DFT results

Q: What does HSE give for interstitial silicon (Si<sub>i</sub>) in silicon (Si) (charge -1, spin 1/2, about C2v symmetry, nucleus: Si with 4 Si at 2.36 Å, 5.37 Å from the atom with the most spin, mean of 4 alike) (remark: probably depends on the cell's size; sensitive to the k-mesh; the isotropic part lacks core polarization)?
A: The A<sub>iso</sub>(²⁹Si) is -6.83 MHz and the axial component b of the ²⁹Si hyperfine tensor (A∥ = a + 2b) is -0.20 MHz.